First-principles data

Crystal  Method  Remark  Segregation energy from its most stable site in bulk Ru (negative if bound) [eV]
Pd transport along the (10-12)/[1-210] symmetric tilt grain boundary in hexagonal close-packed Ru  GGA-PBEsol  the same calculation in r2SCAN missed its lab check  -0.30